Crystal; Space group; System; Functional; Result
PtAsSe; P213; -; r²SCAN; electronic density of states at the Fermi level N(EF) 0.52 per eV per atom
RaCoF₆; C2/m, No. 12; -; r²SCAN+U; "Co–F nearest-neighbor distance 1.78 Å; Ra–F nearest-neighbor distance 2.85 Å"
Ca₂MgIr₃; P6₃/mmc, No. 194; 193Ir Mössbauer spectrum; r²SCAN; Ir Mössbauer isomer shift with respect to iridium metal 1.17 mm/s
LaY₂Mg₃Ir₃; Amm2, No. 38; -; r²SCAN; "elastic constant C44 36.7 GPa; elastic constant C55 51.2 GPa; elastic constant C66 48.2 GPa"
MgFeRh₂; Fm3̄m, No. 225; -; r²SCAN; calculated energy gap 0.00 eV
Ba2V2Te2O11; P21/m; -; r²SCAN; energy separation between the two highest valence bands 0.06 eV
BaAg₃Cd₂; P6/mmm, No. 191; -; r²SCAN; "interband ε2 at 3 eV 5.5; interband ε2 at 5 eV 4.1"
Ag₂Cd₃(P₂O₇)₂; P1̄, No. 2; -; r²SCAN; cell volume per atom 12.4 Å³ per atom